Computed values

Calculations on a surface Hf atom (bonded to 4 O and 4 F; 2.7 Å below the adsorbate-free surface's top heavy atom; one of 3 alike) beside intact adsorbed aniline on fluorinated m-HfO2(-111) at a coverage of 18.3 F atoms nm⁻² (coverage 0.76 × 10¹⁴ cm⁻²) with PBEsol ΔSCF on r2SCAN+rVV10 geometries (remark: its lab check passed, but had no case like this; the surface is metastable, as it has a lower form; a bond of the surface opens; less sure for a transition metal in a compound) yield a core-level Hf 4f7/2 binding-energy shift (relative to the substrate's own line) of 0.81 eV.